{"compound": "Si0.5Ge0.5 (001) 2x1, clean, fully strained to Si, in-plane strain −2.0%", "system": "reaction SiH4(g) → SiH3* + H* (dissociative adsorption; SiH3 goes to the Si atom and H to the Ge atom) at the two atoms of one dimer (bare Si and bare Ge), slab model with a 2.36 nm² lateral cell", "method": "r2SCAN+rVV10", "remark": "one random arrangement of the alloy", "zero-point correction to Ea from the adsorbed state [eV]": -0.03, "change in the transition-state energy on including ZPE, versus separated reactants [eV]": 0.00, "change in zero-point energy on adsorption, before reaction [eV]": 0.03, "change in zero-point energy from the separated reactants to the product [eV]": 0.04}
{"compound": "(101) surface of α-cristobalite SiO2 with a single-silanol density of 4.9 nm⁻²", "system": "etch step (*O)3SiF + HCOOH(g) → (*O)2SiF(OCHO) + *OH (HCOOH breaking the Si-O back bond), simulation box with 1.63 nm² in-plane area", "method": "r2SCAN+rVV10", "ZPE(TS) − ZPE(adsorbed reactant) [eV]": -0.04, "transition-state ZPVE relative to that of the separated reactants [eV]": 0.01, "change in zero-point energy upon adsorption, before reaction [eV]": 0.05, "ΔZPE_rxn (separated reactants → product) [eV]": 0.03}
{"compound": "stepped (0001) surface of 4H-SiC (bilayer step height), all other surface sites capped by H", "system": "reaction SiF4(g) → SiF3* + F* (dissociative adsorption; SiF3 goes to the C atom and F to the Si atom) at an atom of a step's edge and a top atom bonded to it (bare C and bare Si), slab model with a 2.62 nm² lateral cell", "method": "r2SCAN+rVV10", "zero-point correction to Ea from the adsorbed state [eV]": 0.00, "change in the transition-state energy on including ZPE, versus separated reactants [eV]": 0.02, "change in zero-point energy on adsorption, before reaction [eV]": 0.02, "change in zero-point energy from the separated reactants to the product [eV]": 0.06}
{"compound": "hydroxylated monoclinic-phase HfO2 (-111), OH site density 2.3 per nm² terminal plus 2.3 per nm² bridging", "system": "reaction O-H* + MoO2Cl2 → O-MoO2Cl* + HCl (first ligand exchange), slab model with a 1.31 nm² lateral cell", "method": "r2SCAN+rVV10", "remark": "the saddle covers only part of the step", "zero-point correction to Ea from the adsorbed state [eV]": -0.01, "change in the transition-state energy on including ZPE, versus separated reactants [eV]": 0.03}
{"compound": "H-covered Ge(001)-2×1", "system": "reaction SiCl2(g) + H* → SiHCl2* (insertion in a surface bond) at a surface Ge atom, 2.56 nm² cell", "method": "r2SCAN+rVV10", "zero-point correction to Ea from the adsorbed state [eV]": -0.02, "change in the transition-state energy on including ZPE, versus separated reactants [eV]": -0.01, "change in zero-point energy on adsorption, before reaction [eV]": 0.02, "change in zero-point energy from the separated reactants to the product [eV]": 0.08}
{"compound": "Si(111), with one H on each top Si atom", "system": "etch step I(g) → I (on the site's own Ge), with the surface's Ge-I parted (the first reaction of I• near the Ge-Si back bond of (*Si)GeI3), 1.15 nm² cell", "method": "r2SCAN+rVV10", "zero-point vibrational energy correction to the barrier from the adsorbed state [eV]": -0.01}
{"compound": "unmodified anatase TiO2(101)", "system": "ligand transfer O* + SOCl2 → O-SOCl* + Cl*, which hands Cl to a top Ti atom (originally bonded to 5 O), periodic surface cell, 1.55 nm² in area", "method": "r2SCAN+rVV10", "zero-point vibrational energy correction to the barrier from the adsorbed state [eV]": -0.03, "difference in zero-point vibrational energy between the transition state and the separated reactants [eV]": -0.01, "ZPVE correction to the adsorption energy before reaction [eV]": 0.03, "ΔE_ZPE for the reaction, from isolated reactants to product [eV]": 0.02}
{"compound": "bare MgO(100) surface", "system": "ligand transfer O* + SF4 → O-SF3* + F*, which hands F to a top Mg atom (originally bonded to 5 O), periodic surface cell, 1.41 nm² in area", "method": "r2SCAN+rVV10", "zero-point vibrational energy correction to the barrier from the adsorbed state [eV]": 0.00, "difference in zero-point vibrational energy between the transition state and the separated reactants [eV]": 0.02, "ZPVE correction to the adsorption energy before reaction [eV]": 0.01, "ΔE_ZPE for the reaction, from isolated reactants to product [eV]": 0.02}
{"compound": "Au(111) with 3.4 Cl/nm² on the terrace", "system": "etch step *AuCl2 + *Cl → AuCl3(g) (the Au is an adatom, and takes Cl from the terrace), periodic surface cell, 1.16 nm² in area", "method": "r2SCAN+rVV10", "remark": "the saddle may be that of another motion", "vibrational zero-point correction to ΔE‡, relative to the first structure on the path [eV]": 0.00}
{"compound": "α-AlF3(01-12) with one added AlF3 unit", "system": "ligand transfer F* + GaCl3 → Cl* + GaFCl2, which hands Cl to the added Al atom (originally bonded to 5 F), 1.92 nm² cell", "method": "r2SCAN+rVV10", "zero-point vibrational energy correction to the barrier from the adsorbed state [eV]": -0.03, "difference in zero-point vibrational energy between the transition state and the separated reactants [eV]": 0.01, "ZPVE correction to the adsorption energy before reaction [eV]": 0.04, "zero-point energy correction to the reaction energy, from separated reactants to separated products [eV]": -0.01}
{"compound": "clean Si(001)-2×1", "system": "reaction SiH4(g) → SiH3* + H* (dissociative adsorption; SiH3 goes to the As atom and H to the Si atom) at the two atoms of one dimer (bare Si and bare As), 2.36 nm² cell", "method": "r2SCAN+rVV10", "zero-point correction to Ea from the adsorbed state [eV]": -0.01, "change in the transition-state energy on including ZPE, versus separated reactants [eV]": 0.02, "change in zero-point energy on adsorption, before reaction [eV]": 0.03, "change in zero-point energy from the separated reactants to the product [eV]": 0.06}
{"compound": "bare β-Si3N4(10-10)", "system": "etch step CH3Cl(g) → CH3 (on 1 N) + Cl (on 1 Si), with the surface's N-Si parted (CH3Cl breaking its C-Cl bond), 1.32 nm² cell", "method": "r2SCAN+rVV10", "ZPE(TS) − ZPE(adsorbed reactant) [eV]": -0.04, "transition-state ZPVE relative to that of the separated reactants [eV]": 0.01, "change in zero-point energy upon adsorption, before reaction [eV]": 0.05, "ΔZPE_rxn (separated reactants → product) [eV]": 0.09}
{"compound": "a-Al2O3 with an areal fluorine density of 7.2×10¹⁴ cm⁻²", "system": "ligand transfer F* + AlCl(CH3)2 → CH3* + AlFCl(CH3), which hands CH3 to a top Al atom (originally bonded to 2 O and 2 F), periodic surface cell, 1.11 nm² in area", "method": "r2SCAN+rVV10", "remark": "one patch of a glass that a learned potential made; the surface is metastable, as it has a lower form", "zero-point vibrational energy correction to the barrier from the adsorbed state [eV]": -0.01, "difference in zero-point vibrational energy between the transition state and the separated reactants [eV]": 0.04, "ZPVE correction to the adsorption energy before reaction [eV]": 0.05, "zero-point energy correction to the reaction energy, from separated reactants to separated products [eV]": 0.01}
{"compound": "Cu (110) surface, no adsorbates", "system": "etch step SF6(g) → 2 F (each on 2 Cu) + SF4 (on 1 Cu), where the SF4 is held only through its F, with no bond from its S to the surface (SF6 breaking its S-F bond), periodic surface cell, 1.08 nm² in area", "method": "r2SCAN+rVV10", "zero-point vibrational energy correction to the barrier from the adsorbed state [eV]": -0.12, "difference in zero-point vibrational energy between the transition state and the separated reactants [eV]": -0.12, "ZPVE correction to the adsorption energy before reaction [eV]": 0, "ΔE_ZPE for the reaction, from isolated reactants to product [eV]": -0.15}
{"compound": "HfF4(-111)", "system": "ligand transfer F* + Hhfac → hfac* + HF, which hands hfac to a top Hf atom (originally bonded to 6 F), 1.78 nm² cell", "method": "r2SCAN+rVV10", "zero-point vibrational energy correction to the barrier from the adsorbed state [eV]": -0.10, "difference in zero-point vibrational energy between the transition state and the separated reactants [eV]": -0.08, "ZPVE correction to the adsorption energy before reaction [eV]": 0.02, "zero-point energy correction to the reaction energy, from separated reactants to separated products [eV]": -0.09}
{"compound": "H-terminated Si(001)-(2×1) apart from the reaction site, with one Sb atom in the nearest equivalent top-layer site not bonded to the reaction site", "system": "reaction Cl* + H* → HCl(g) (recombinative desorption) at the two atoms of one dimer (Si-Cl and Si-H), Sb with no H attached, in-plane cell area 2.36 nm2", "method": "r2SCAN+rVV10", "remark": "the saddle may be that of another motion", "ZPE contribution to the activation energy [eV]": -0.05}